Simulation summary

At the DFT (r2SCAN) level, SrAl2(P2O7)2 (space group P-1) shows a second-order elastic constant C11 of 202 GPa, a second-order elastic constant C12 of 51.5 GPa, a second-order elastic constant C13 of 48.2 GPa, a second-order elastic constant C22 of 228 GPa, a second-order elastic constant C23 of 56.0 GPa and a second-order elastic constant C33 of 146 GPa.
At the r2SCAN+rVV10 level, C8H8OS2 (space group P21) shows a second-order elastic constant C44 of 8.3 GPa, a second-order elastic constant C55 of 6.1 GPa, a second-order elastic constant C66 of 7.2 GPa, a second-order elastic constant C15 of -1.7 GPa, a second-order elastic constant C25 of 0.4 GPa and a second-order elastic constant C35 of -0.4 GPa.
At the r2SCAN+U level, Mn₃O₄F₂ (space group P2₁/c) shows a second-order elastic constant C46 of -22.7 GPa.
At the r2SCAN+rVV10 level, C₁₈H₈B₂N₄S₄ (space group P1̄) shows a second-order elastic constant C44 of 14.7 GPa, a second-order elastic constant C55 of 5.5 GPa, a second-order elastic constant C66 of 9.2 GPa, a second-order elastic constant C14 of -3.6 GPa, a second-order elastic constant C15 of -2.1 GPa and a second-order elastic constant C16 of 0.4 GPa.
At the DFT (r2SCAN) level, La₅O₂NS₄ (space group C2/m) shows a second-order elastic constant C11 of 145 GPa, a second-order elastic constant C12 of 60.0 GPa, a second-order elastic constant C13 of 50.2 GPa, a second-order elastic constant C22 of 149 GPa, a second-order elastic constant C23 of 61.4 GPa and a second-order elastic constant C33 of 111 GPa.
According to DFT (r2SCAN), Mg₅Rh₆In (space group Immm) has a second-order elastic constant C44 of 83.4 GPa, a second-order elastic constant C55 of 53.1 GPa and a second-order elastic constant C66 of 83.4 GPa.
At the DFT (r2SCAN) level, SrMnPdGe₂ (space group I4̄m2) shows a second-order elastic constant C11 of 138 GPa, a second-order elastic constant C12 of 36.2 GPa, a second-order elastic constant C13 of 55.6 GPa, a second-order elastic constant C33 of 134 GPa, a second-order elastic constant C44 of 55.6 GPa and a second-order elastic constant C66 of 37.6 GPa.
According to DFT (r2SCAN), TiFe₃Si₂ (space group P3̄m1) has a second-order elastic constant C11 of 477 GPa, a second-order elastic constant C12 of 144 GPa, a second-order elastic constant C13 of 150 GPa, a second-order elastic constant C33 of 483 GPa, a second-order elastic constant C44 of 174 GPa and a second-order elastic constant C14 of -11.3 GPa.
At the DFT (r2SCAN) level, Hf₂Pd₃Au (space group P4mm) shows a second-order elastic constant C11 of 227 GPa, a second-order elastic constant C12 of 162 GPa, a second-order elastic constant C13 of 128 GPa, a second-order elastic constant C33 of 290 GPa, a second-order elastic constant C44 of 69.8 GPa and a second-order elastic constant C66 of 111 GPa.
According to DFT (r2SCAN), NaBH4 (space group Pnma) has a second-order elastic constant C11 of 34.6 GPa, a second-order elastic constant C12 of 12.5 GPa, a second-order elastic constant C13 of 13.9 GPa, a second-order elastic constant C22 of 44.0 GPa, a second-order elastic constant C23 of 13.8 GPa and a second-order elastic constant C33 of 38.3 GPa.
At the DFT (r2SCAN) level, Pd2Al5 (space group C2/c) shows a second-order elastic constant C44 of 69.3 GPa, a second-order elastic constant C55 of 65.4 GPa, a second-order elastic constant C66 of 41.1 GPa, a second-order elastic constant C15 of 9.0 GPa, a second-order elastic constant C25 of 2.9 GPa and a second-order elastic constant C35 of 8.1 GPa.
At the DFT (r2SCAN) level, CsGd(CO3)2 (space group P-1) shows a second-order elastic constant C45 of 2.0 GPa, a second-order elastic constant C46 of 0.2 GPa and a second-order elastic constant C56 of -6.7 GPa.
At the DFT (r2SCAN) level, BaSiF (space group R3̄m) shows a second-order elastic constant C11 of 99.1 GPa, a second-order elastic constant C12 of 40.0 GPa, a second-order elastic constant C13 of 31.5 GPa, a second-order elastic constant C33 of 100 GPa, a second-order elastic constant C44 of 36.9 GPa and a second-order elastic constant C14 of 9.9 GPa.
According to DFT (r2SCAN), Pd₄Ag₂Au₃ (space group C2/m) has a second-order elastic constant C11 of 185 GPa, a second-order elastic constant C12 of 134 GPa, a second-order elastic constant C13 of 136 GPa, a second-order elastic constant C22 of 186 GPa, a second-order elastic constant C23 of 145 GPa and a second-order elastic constant C33 of 185 GPa.
According to DFT (r2SCAN), Sc₂Pt₂In (space group Immm) has a second-order elastic constant C44 of 18.5 GPa, a second-order elastic constant C55 of 36.2 GPa and a second-order elastic constant C66 of 36.6 GPa.
At the r2SCAN+rVV10 level, C16H18N2O (space group P-1) shows a second-order elastic constant C11 of 18.5 GPa, a second-order elastic constant C12 of 6.0 GPa, a second-order elastic constant C13 of 6.6 GPa, a second-order elastic constant C22 of 21.6 GPa, a second-order elastic constant C23 of 6.4 GPa and a second-order elastic constant C33 of 17.5 GPa.
According to DFT (r2SCAN), CrMnAs₂ (space group Pnnm) has a second-order elastic constant C11 of 142 GPa, a second-order elastic constant C12 of 41.2 GPa, a second-order elastic constant C13 of 45.7 GPa, a second-order elastic constant C22 of 140 GPa, a second-order elastic constant C23 of 51.9 GPa and a second-order elastic constant C33 of 139 GPa.
According to r2SCAN+rVV10, LaBi₃ (space group I4/mmm) has a second-order elastic constant C11 of 79.8 GPa, a second-order elastic constant C12 of 76.7 GPa, a second-order elastic constant C13 of 35.4 GPa, a second-order elastic constant C33 of 73.8 GPa, a second-order elastic constant C44 of 9.9 GPa and a second-order elastic constant C66 of 39.0 GPa.
According to r2SCAN+rVV10, C₂₂H₄₂ (space group P1̄) has a second-order elastic constant C44 of 9.8 GPa, a second-order elastic constant C55 of 7.2 GPa, a second-order elastic constant C66 of 6.5 GPa, a second-order elastic constant C14 of 1.2 GPa, a second-order elastic constant C15 of 0.1 GPa and a second-order elastic constant C16 of 0.0 GPa.
According to r2SCAN+U, TlCo₃O₆ (space group C2/m) has a second-order elastic constant C46 of 10.8 GPa.
According to DFT (r2SCAN), Ti₃MoAl₂ (space group P3̄m1) has a second-order elastic constant C11 of 266 GPa, a second-order elastic constant C12 of 109 GPa, a second-order elastic constant C13 of 71.2 GPa, a second-order elastic constant C33 of 283 GPa, a second-order elastic constant C44 of 70.9 GPa and a second-order elastic constant C14 of 28.7 GPa.
According to DFT (r2SCAN), V₁₂Ga₃Sn (space group Pmmm) has a second-order elastic constant C11 of 247 GPa, a second-order elastic constant C12 of 74.9 GPa, a second-order elastic constant C13 of 94.8 GPa, a second-order elastic constant C22 of 230 GPa, a second-order elastic constant C23 of 82.5 GPa and a second-order elastic constant C33 of 234 GPa.
According to DFT (r2SCAN), V₆FePt (space group Pm3̄) has a second-order elastic constant C11 of 420 GPa, a second-order elastic constant C12 of 108 GPa and a second-order elastic constant C44 of 94.0 GPa.
At the r2SCAN+rVV10 level, SrPdTe (space group P6₃/mmc) shows a second-order elastic constant C11 of 129 GPa, a second-order elastic constant C12 of 74.2 GPa, a second-order elastic constant C13 of 29.7 GPa, a second-order elastic constant C33 of 73.8 GPa and a second-order elastic constant C44 of 26.5 GPa.